Ta3In [Pm-3n], at 6 GPa
functional: MACE-MPA-0 (machine-learned potential)
remark: without LO-TO splitting
highest phonon wavenumber at q = 0 (without LO–TO splitting): 87 cm⁻¹

tetragonal V₃Se₂ [#139]
functional: HSEsol
calculated energy band gap: 0.00 eV

trigonal SnPt₂S₄Se₂ [#156]
functional: rVV10
remark: without LO-TO splitting
highest phonon wavenumber at q = 0 (without LO–TO splitting): 312 cm⁻¹

rhombohedral Cd₃HgSeTe₃ [#160]
functional: Stillinger-Weber (force field)
volume per atom: 32.3 Å³/atom